Simulation summary

Cu2SbTe [No. 187] by r²SCAN -> unscreened plasma energy of free electrons 7.28 eV, least unscreened plasma energy over polarisations 6.91 eV, lowest plasmon 16.63 eV, plasmonic quality −ε1/ε2 at 633 nm 1.2, sunlight absorbed by an opaque piece 25 %, daylight through a 10 nm film 31 %
Ga4In2Ba [No. 71] by r²SCAN -> unscreened plasma energy of free electrons 4.73 eV, least unscreened plasma energy over polarisations 3.26 eV, lowest plasmon 11.88 eV, plasmonic quality −ε1/ε2 at 633 nm 0.11, sunlight absorbed by an opaque piece 36 %, daylight through a 10 nm film 14 %